First-principles data

LaRuGe(100) slab (P4/nmm), 8.6 Å film; r²SCAN+SOC; work function 3.2 eV
MnPt2Cu6(100) slab (C2/m), 10.5 Å film; r²SCAN+rVV10 (remark: not the ground state); work function 4.4 eV
PdSn4(100) slab (P4/nbm), 12.9 Å film; DFT-LDA; work function 4.4 eV
Sc5TiAs6(010) slab (C2/m), 17.0 Å film; DFT (PBEsol); work function 3.9 eV
PtCu4Ga(10-10) slab (P-3m1), 3.6 Å film; DFT (PBEsol); work function 4.6 eV
Mg5Zn (P4/mmm), (110) surface, 6.7 Å film; r2SCAN meta-GGA; work function 3.6 eV
FeTeO3F(001) slab (P21/c), 18.5 Å film; DFT (PBEsol) (remark: not the ground state); work function 5.0 eV
La3Pt3Ni(100) slab (Imm2), 8.1 Å film; DFT (PBEsol); work function 3.1 eV
CoPt2Cu (R3m), (11-20) surface, 6.7 Å film; r2SCAN meta-GGA; work function 4.8 eV
LaAu2ZnAl (I-4m2), (100) surface, 8.4 Å film; r2SCAN meta-GGA; work function 3.7 eV
L12 Ni3Ge(311) slab, 4.3 Å film; BEEF-vdW; work function 4.9 eV
Pd2AgSb, (110) film, about 9 Å thick (on the ordered crystal's own axes); DFT (PBEsol); work function 4.7 eV
CrTiHfN3(11-20) slab (P3m1), 7.7 Å film; r2SCAN meta-GGA (remark: not the ground state; doubtful); work function 3.5 eV
ScAgGa (P63/mmc), (11-20) surface, 8.9 Å film; GAM; work function 4.0 eV
CrSnO4(100) slab (I-4m2), 5.7 Å film; BEEF-vdW; work function 5.4 eV
Rb3Bi, thin (110)-oriented layer, about 10 Å thick, with Na for the outermost Rb; DFT (PBEsol) (remark: doubtful); work function 3.1 eV
Sc2ZrPd3(110) slab (P4/mmm), 9.1 Å film; EV93; work function 3.1 eV
Rh2Au3Zn4(10-10) slab (P-3m1), 7.4 Å film; r2SCAN meta-GGA; work function 4.6 eV
PtPd3Au2(101) slab (P4/mmm), 13.6 Å film; DFT (PBEsol); work function 5.2 eV
PdGaO2(11-20) slab (R-3m), 8.8 Å film; DFT (PBEsol); work function 4.7 eV
Zr2TiSnTe8 (P2/m), nanosheet, 2 layers; HSE06+D3(BJ); work function 5.3 eV
ordered Mg0.75Zn0.25Ga(100) slab (Immm), 7.5 Å film; DFT (PBEsol); work function 3.4 eV
Ta2Al (I4/mcm), (101) surface, 13.9 Å film; r2SCAN meta-GGA; work function 4.2 eV
BaSrPt (F-43m), (110) surface, 5.3 Å film; r2SCAN meta-GGA; work function 2.4 eV